DFT results

* Ga₃AsSb₂ in P3m1, #156: PBEsol mean atomic volume 27 Å³/atom
* ε-TaN(101̄0) surface in P6̄2m, #189, 16.5 Å thin film: PBEsol work function Φ 4.4 eV [expt.: TaN (phase not stated): work function 4.3 eV (film, approximate, gate metal)]
* HfTiS₂Se₂ in Pm, #6, 2D form, thickness 1 layer: PBE+D3(BJ) cleaving energy 0.5 J/m²
* WMo₂TaN₄ in P6̄m2, #187: r2SCAN+rVV10 D(E) averaged from about 0.4 eV below to about 0.4 eV above E_F 0.321 states/eV per atom
* BiIn₂SbTe₆ in Cm, #8: r2SCAN+rVV10 (remark: doubtful: it includes the strain energy of another functional's geometry) formation enthalpy -0.3 eV per atom
* InAlO₃ in R3c, #161, point defect Pb_Al, 1 out of 8: PBEsol theoretical widest gap in the density of states around E_F 1.497 eV, theoretical energy gap between occupied and unoccupied states 0.000 eV
* rutile SnO₂(001) surface, 6.5 Å thin film: PBE average nearest-neighbor distance 2.001 Å, z_max − z_min of the slab's atomic positions 5.152 Å, shortest interatomic distance 1.982 Å
* orthorhombic W₂C(001) surface, 5.2 Å thin film: PBEsol specific surface energy 3.5 J/m²